- otherwise hydrogen-covered silicon (001)-(2×1) surface with SB steps in the rebonded configuration, reaction SiH3Cl(g) → SiH3* + Cl* (dissociative adsorption) at the two atoms of the upper terrace's last dimer (bare Si and bare Si), slab model with a 4.73 nm² lateral cell: RPBE//r2SCAN+rVV10 (remark: not checked against measurements) reactant adsorption energy (negative if bound) 0.09 eV, energy of reaction, from isolated reactants to product -1.80 eV